* Co7 Ni1 Ru2 (P3m1), at 20 GPa: EV93 total magnetic moment per atom 1.1 μB/atom